At the HSE06 + SOC level, mobile electrons in barium zincate (P3121) shows an absolute Seebeck coefficient S(T = 600 K) at doping level N = 1e+18 cm⁻³ of -462 μV K⁻¹, an absolute Seebeck coefficient S(T = 600 K) at doping level N = 1e+19 cm⁻³ of -268 μV K⁻¹ and an absolute Seebeck coefficient S(T = 600 K) at doping level N = 1e+20 cm⁻³ of -102 μV K⁻¹.

According to r²SCAN + SOC, mobile electrons in SnCu2Se2S (Cmc21) (remark: The undoped crystal's own electrons and holes change the coefficient by 10 μV/K or more up to 10¹⁸ per cm³ at 300 K, up to 10¹⁹ at 600 K and up to 10²⁰ at 900 K, and the second set's often at heavier doping and lower temperature too. Those values hang on the gap, and on giving electrons and holes the same relaxation time. r2SCAN usually makes a gap too narrow. HSE06 gives these bands a gap of 0.43 eV) has an absolute Seebeck coefficient S(T = 600 K) at doping level N = 1e+18 cm⁻³ of -78 μV K⁻¹, an absolute Seebeck coefficient S(T = 600 K) at doping level N = 1e+19 cm⁻³ of -102 μV K⁻¹, an absolute Seebeck coefficient S(T = 600 K) at doping level N = 1e+20 cm⁻³ of -134 μV K⁻¹ and an absolute Seebeck coefficient S(T = 600 K) at doping level N = 1e+21 cm⁻³ of -78 μV K⁻¹.

According to r²SCAN + SOC, hole carriers in strontium orthogermanate (P21/c) (remark: The holes are so heavy that they may hop rather than move in bands, which the calculation assumes) has an absolute Seebeck coefficient S(T = 600 K) at doping level N = 1e+18 cm⁻³ of 807 μV K⁻¹, an absolute Seebeck coefficient S(T = 600 K) at doping level N = 1e+19 cm⁻³ of 609 μV K⁻¹, an absolute Seebeck coefficient S(T = 600 K) at doping level N = 1e+20 cm⁻³ of 410 μV K⁻¹ and an absolute Seebeck coefficient S(T = 600 K) at doping level N = 1e+21 cm⁻³ of 208 μV K⁻¹.

According to HSE06 + SOC, mobile electrons in ordered W0.5Mo0.5Se2 (Cmm2) has an absolute Seebeck coefficient S(T = 600 K) at doping level N = 1e+18 cm⁻³ of -661 μV K⁻¹, an absolute Seebeck coefficient S(T = 600 K) at doping level N = 1e+19 cm⁻³ of -463 μV K⁻¹, an absolute Seebeck coefficient S(T = 600 K) at doping level N = 1e+20 cm⁻³ of -275 μV K⁻¹ and an absolute Seebeck coefficient S(T = 600 K) at doping level N = 1e+21 cm⁻³ of -126 μV K⁻¹.

At the HSE06 + SOC level, hole carriers in ordered Sr0.5Ca0.5O (R-3m) shows an absolute Seebeck coefficient S(T = 600 K) at doping level N = 1e+18 cm⁻³ of 779 μV K⁻¹, an absolute Seebeck coefficient S(T = 600 K) at doping level N = 1e+19 cm⁻³ of 581 μV K⁻¹, an absolute Seebeck coefficient S(T = 600 K) at doping level N = 1e+20 cm⁻³ of 385 μV K⁻¹ and an absolute Seebeck coefficient S(T = 600 K) at doping level N = 1e+21 cm⁻³ of 208 μV K⁻¹.

According to HSE06, electrons in Ba2TbNbO6 (I4/m) has an absolute Seebeck coefficient S(T = 600 K) at doping level N = 1e+18 cm⁻³ of -724 μV K⁻¹, an absolute Seebeck coefficient S(T = 600 K) at doping level N = 1e+19 cm⁻³ of -526 μV K⁻¹, an absolute Seebeck coefficient S(T = 600 K) at doping level N = 1e+20 cm⁻³ of -328 μV K⁻¹ and an absolute Seebeck coefficient S(T = 600 K) at doping level N = 1e+21 cm⁻³ of -139 μV K⁻¹.

According to HSE06 + SOC, hole carriers in MgCa3Se4 (P4/mmm) has an absolute Seebeck coefficient S(T = 600 K) at doping level N = 1e+18 cm⁻³ of 576 μV K⁻¹, an absolute Seebeck coefficient S(T = 600 K) at doping level N = 1e+19 cm⁻³ of 379 μV K⁻¹, an absolute Seebeck coefficient S(T = 600 K) at doping level N = 1e+20 cm⁻³ of 192 μV K⁻¹ and an absolute Seebeck coefficient S(T = 600 K) at doping level N = 1e+21 cm⁻³ of 54 μV K⁻¹.

At the HSE06 + SOC level, holes in Li2MgSi (P-43m) shows an absolute Seebeck coefficient S(T = 600 K) at doping level N = 1e+18 cm⁻³ of 338 μV K⁻¹, an absolute Seebeck coefficient S(T = 600 K) at doping level N = 1e+19 cm⁻³ of 446 μV K⁻¹, an absolute Seebeck coefficient S(T = 600 K) at doping level N = 1e+20 cm⁻³ of 261 μV K⁻¹ and an absolute Seebeck coefficient S(T = 600 K) at doping level N = 1e+21 cm⁻³ of 88 μV K⁻¹.

At the HSE06 + SOC level, electrons in SbSeI (Pnma) shows an absolute Seebeck coefficient S(T = 600 K) at doping level N = 1e+18 cm⁻³ of -583 μV K⁻¹, an absolute Seebeck coefficient S(T = 600 K) at doping level N = 1e+19 cm⁻³ of -385 μV K⁻¹, an absolute Seebeck coefficient S(T = 600 K) at doping level N = 1e+20 cm⁻³ of -194 μV K⁻¹ and an absolute Seebeck coefficient S(T = 600 K) at doping level N = 1e+21 cm⁻³ of -42 μV K⁻¹.

According to r²SCAN + SOC, holes in LiGaAs2O7 (C2) has an absolute Seebeck coefficient S(T = 600 K) at doping level N = 1e+18 cm⁻³ of 793 μV K⁻¹, an absolute Seebeck coefficient S(T = 600 K) at doping level N = 1e+19 cm⁻³ of 595 μV K⁻¹, an absolute Seebeck coefficient S(T = 600 K) at doping level N = 1e+20 cm⁻³ of 397 μV K⁻¹ and an absolute Seebeck coefficient S(T = 600 K) at doping level N = 1e+21 cm⁻³ of 204 μV K⁻¹.

According to HSE06 + SOC, mobile electrons in Ta3O6N (Cm) has an absolute Seebeck coefficient S(T = 600 K) at doping level N = 1e+18 cm⁻³ of -586 μV K⁻¹, an absolute Seebeck coefficient S(T = 600 K) at doping level N = 1e+19 cm⁻³ of -388 μV K⁻¹, an absolute Seebeck coefficient S(T = 600 K) at doping level N = 1e+20 cm⁻³ of -196 μV K⁻¹ and an absolute Seebeck coefficient S(T = 600 K) at doping level N = 1e+21 cm⁻³ of -27 μV K⁻¹.

At the HSE06 + SOC level, hole carriers in NbCaF7 (P21/m) shows an absolute Seebeck coefficient S(T = 600 K) at doping level N = 1e+18 cm⁻³ of 780 μV K⁻¹, an absolute Seebeck coefficient S(T = 600 K) at doping level N = 1e+19 cm⁻³ of 582 μV K⁻¹, an absolute Seebeck coefficient S(T = 600 K) at doping level N = 1e+20 cm⁻³ of 384 μV K⁻¹ and an absolute Seebeck coefficient S(T = 600 K) at doping level N = 1e+21 cm⁻³ of 192 μV K⁻¹.

According to HSE06 + SOC, hole carriers in Ga2SrB2O7 (Cmcm) has an absolute Seebeck coefficient S(T = 600 K) at doping level N = 1e+18 cm⁻³ of 823 μV K⁻¹, an absolute Seebeck coefficient S(T = 600 K) at doping level N = 1e+19 cm⁻³ of 625 μV K⁻¹, an absolute Seebeck coefficient S(T = 600 K) at doping level N = 1e+20 cm⁻³ of 427 μV K⁻¹ and an absolute Seebeck coefficient S(T = 600 K) at doping level N = 1e+21 cm⁻³ of 231 μV K⁻¹.

At the HSE06 + SOC level, hole carriers in Ga2CaP2 (P63/mmc) shows an absolute Seebeck coefficient S(T = 600 K) at doping level N = 1e+18 cm⁻³ of 404 μV K⁻¹, an absolute Seebeck coefficient S(T = 600 K) at doping level N = 1e+19 cm⁻³ of 215 μV K⁻¹ and an absolute Seebeck coefficient S(T = 600 K) at doping level N = 1e+20 cm⁻³ of 74 μV K⁻¹.

At the r²SCAN + SOC level, mobile electrons in CBTS (C2) shows an absolute Seebeck coefficient S(T = 600 K) at doping level N = 1e+18 cm⁻³ of -452 μV K⁻¹, an absolute Seebeck coefficient S(T = 600 K) at doping level N = 1e+19 cm⁻³ of -259 μV K⁻¹, an absolute Seebeck coefficient S(T = 600 K) at doping level N = 1e+20 cm⁻³ of -100 μV K⁻¹ and an absolute Seebeck coefficient S(T = 600 K) at doping level N = 1e+21 cm⁻³ of -42 μV K⁻¹.

According to HSE06 + SOC, holes in BaSrAg2As2 (P-3m1) has an absolute Seebeck coefficient S(T = 600 K) at doping level N = 1e+18 cm⁻³ of 402 μV K⁻¹, an absolute Seebeck coefficient S(T = 600 K) at doping level N = 1e+19 cm⁻³ of 231 μV K⁻¹ and an absolute Seebeck coefficient S(T = 600 K) at doping level N = 1e+20 cm⁻³ of 105 μV K⁻¹.